Calculated properties

RPBE-D3//r2SCAN+rVV10 gives CH$_{3}$F adsorbate on the (101) surface of α-cristobalite SiO$_{2}$ with a single silanol coverage of 4.9 per nm² (adsorbed as the whole molecule, 0.61 per square nanometre) (remark: the same calculation in r2SCAN+rVV10 missed its lab check) a binding energy to the surface (negative if bound) of -0.32 eV.